Crystal  Space group  Case  Theory  Remark  Formation enthalpy [eV]
In3As2Sb  Pmm2  neutral vacancy on the In sublattice (VIn) (site 3 of 4), 24-site supercell, all Δμ = 0 relative to the elemental phases  HSE06  doubtful: it includes the strain energy of another functional's geometry  2.93
Ag3TeS3  P2_1/m  neutral antisite Te on the Ag sublattice (TeAg) (5-fold site), 28-site supercell, all Δμ = 0 relative to the elemental phases  PET-MAD-S 1.6 (machine-learned potential)  -  0.78